formula & case & functional & remark & result \\
\hline
amorphous 1:3:6 indium-gallium-zinc oxide & O atom (neighbours Ga at 1.82 Å (which has 4 O), Zn at 2.00 Å (5 O), Zn at 2.01 Å (4 O), Zn at 2.41 Å (5 O)), defect-free, quenched sample 8, 1 eV broadening, energy scale calibrated to ZnO's measured peak & r²SCAN with a full core hole & such values missed their lab check; a learned potential made the glass & E$_{onset}$ (O K-edge, σ = 0.25 Mb) 532.18 eV; spectral centroid E$_c$ of the oxygen K-edge absorption in the range 528 to 548 eV 538.72 eV; O K-edge XAS peak position (1st of 4 peaks) 534.3 eV; position of the 2nd of 4 oxygen K-edge absorption peaks 537.5 eV; energy position of peak 3 of 4 in the O K-edge absorption spectrum 543.2 eV; energy of the 4th of 4 peaks in the oxygen K-edge X-ray absorption spectrum 546.0 eV \\
amorphous In-Ga oxide (In:Ga = 2:1) & O atom (neighbours Ga at 1.91 Å (which has 4 O), Ga at 1.92 Å (4 O), In at 2.24 Å (6 O), In at 2.26 Å (6 O)), defect-free, quenched sample 1, 1 eV broadening, energy scale calibrated to ZnO's measured peak & r²SCAN with half a core hole & such values missed their lab check; a learned potential made the glass & E$_{onset}$ (O K-edge, σ = 0.25 Mb) 532.84 eV; spectral centroid E$_c$ of the oxygen K-edge absorption in the range 528 to 548 eV 538.91 eV; O K-edge XAS peak position (1st of 3 peaks) 534.9 eV; position of the 2nd of 3 oxygen K-edge absorption peaks 536.7 eV; energy position of peak 3 of 3 in the O K-edge absorption spectrum 545.5 eV \\
amorphous InGaZnO4 of low density (5.24 g/cm³) & O atom (neighbours Ga at 1.86 Å (which has 3 O), In at 2.12 Å (5 O), In at 2.19 Å (5 O); 3.13 Å from the defect) at an O vacancy (charge 0; the missing O was bonded to 1 In, 1 Ga and 2 Zn; nearest metals Ga at 1.5 Å, In at 1.9 Å, Zn at 2.4 Å, Zn at 2.5 Å and Zn at 3.6 Å), 1 eV broadening, energy scale calibrated to ZnO's measured peak & r²SCAN with half a core hole & such values missed their lab check; a learned potential made the glass & E$_{onset}$ (O K-edge, σ = 0.25 Mb) 531.03 eV; spectral centroid E$_c$ of the oxygen K-edge absorption in the range 528 to 548 eV 538.32 eV; O K-edge XAS peak position (1st of 4 peaks) 533.4 eV; position of the 2nd of 4 oxygen K-edge absorption peaks 535.4 eV; energy position of peak 3 of 4 in the O K-edge absorption spectrum 537.3 eV; energy of the 4th of 4 peaks in the oxygen K-edge X-ray absorption spectrum 541.0 eV \\
amorphous 5:1:6 indium-gallium-zinc oxide & O atom (of a hydroxyl; neighbours Zn at 1.96 Å (which has 4 O), Zn at 1.99 Å (4 O), In at 2.18 Å (4 O); H at 1.008 Å; 1.01 Å from the defect) at interstitial H (charge +1; as a hydroxyl; nearest metals Zn at 2.4 Å, Zn at 2.4 Å, In at 2.6 Å, Ga at 2.7 Å and In at 2.9 Å), 1 eV broadening, energy scale calibrated to ZnO's measured peak & LAK with a full core hole on r²SCAN geometries & such values missed their lab check; a learned potential made the glass & E$_{onset}$ (O K-edge, σ = 0.25 Mb) 533.91 eV; spectral centroid E$_c$ of the oxygen K-edge absorption in the range 528 to 548 eV 539.62 eV; O K-edge XAS peak position (only peak) 539.4 eV \\
amorphous In-Zn-O with In:Zn = 2:1 & O atom (of those within 4 Å) whose 1s level changes most at an O vacancy (charge +2) & r²SCAN with a full core hole & such values missed their lab check; a learned potential made the glass; some sites aren't minima in HSE06; some sites include a lasting rearrangement of the glass & onset energy E$_{onset}$ of the O K absorption edge at 0.25 Mb (average of the 4 sites with a first coordination shell of 3 In, 1 eV broadening, calibrated against the measured ZnO peak) 531.07 eV; site-averaged oxygen K-edge X-ray absorption onset for the 9 atoms bound to 3 indium and 1 zinc (taken at 0.25 Mb after 1 eV broadening and calibration to the experimental peak of ZnO) 531.35 eV; onset energy E$_{onset}$ of the O K absorption edge at 0.25 Mb (average of the 12 sites with a first coordination shell of 4 In, 1 eV broadening, calibrated against the measured ZnO peak) 531.22 eV; 35-site mean of the normalised first moment M$_1$/M$_0$ of the O K-edge XAS (528–548 eV integration window, 1 eV broadening, calibrated against the measured ZnO peak) 538.20 eV; spectral centre of mass of the O K-edge absorption (528 to 548 eV, 1 eV smearing, calibrated using the measured peak of ZnO, minimum among 35 sites) 537.82 eV; center of gravity of the O K-edge absorption spectrum between 528 and 548 eV (broadened by 1 eV, calibrated against the measured peak of ZnO, highest of 35 sites) 538.51 eV \\
amorphous In-Zn oxide (In:Zn = 1:2) & O atom (neighbours Zn at 1.93 Å (which has 4 O), In at 2.05 Å (5 O), In at 2.13 Å (6 O); 3.23 Å from the defect) at an O vacancy (charge +2; the missing O was bonded to 3 Zn; nearest metals Zn at 2.1 Å, Zn at 2.2 Å, Zn at 2.8 Å, Zn at 2.8 Å and Zn at 3.2 Å), 1 eV broadening, energy scale calibrated to ZnO's measured peak & LAK with a full core hole on r²SCAN geometries & such values missed their lab check; a learned potential made the glass & E$_{onset}$ (O K-edge, σ = 0.25 Mb) 531.24 eV; spectral centroid E$_c$ of the oxygen K-edge absorption in the range 528 to 548 eV 538.52 eV; O K-edge XAS peak position (1st of 2 peaks) 532.7 eV; position of the 2nd of 2 oxygen K-edge absorption peaks 537.7 eV \\
amorphous 4:1:1 indium-gallium-zinc oxide & O atom (neighbours Ga at 1.89 Å (which has 4 O), Ga at 1.89 Å (4 O), In at 2.27 Å (5 O), In at 2.28 Å (6 O); 2.49 Å from the defect) at an O vacancy (charge +2; the missing O was bonded to 3 In and 1 Ga; nearest metals Ga at 2.3 Å, In at 2.6 Å, In at 2.6 Å, In at 2.6 Å and Zn at 2.7 Å), 1 eV broadening, energy scale calibrated to ZnO's measured peak & r²SCAN with half a core hole & such values missed their lab check; a learned potential made the glass & E$_{onset}$ (O K-edge, σ = 0.25 Mb) 532.45 eV; spectral centroid E$_c$ of the oxygen K-edge absorption in the range 528 to 548 eV 539.01 eV; O K-edge XAS peak position (1st of 2 peaks) 535.1 eV; position of the 2nd of 2 oxygen K-edge absorption peaks 538.7 eV \\
amorphous In-Ga-Zn oxide (In:Ga:Zn = 2:1:3) & O atom (neighbours Ga at 1.85 Å (which has 4 O), In at 2.03 Å (4 O), In at 2.18 Å (5 O); 2.21 Å from the defect) at an O vacancy (charge +2; the missing O was bonded to 3 In and 1 Ga; nearest metals In at 2.2 Å, In at 2.3 Å, In at 2.5 Å, Ga at 2.6 Å and Ga at 3.1 Å), 1 eV broadening, energy scale calibrated to ZnO's measured peak & r²SCAN with a full core hole & such values missed their lab check; a learned potential made the glass & E$_{onset}$ (O K-edge, σ = 0.25 Mb) 531.32 eV; spectral centroid E$_c$ of the oxygen K-edge absorption in the range 528 to 548 eV 538.59 eV; O K-edge XAS peak position (1st of 4 peaks) 533.3 eV; position of the 2nd of 4 oxygen K-edge absorption peaks 534.8 eV; energy position of peak 3 of 4 in the O K-edge absorption spectrum 537.4 eV; energy of the 4th of 4 peaks in the oxygen K-edge X-ray absorption spectrum 543.7 eV \\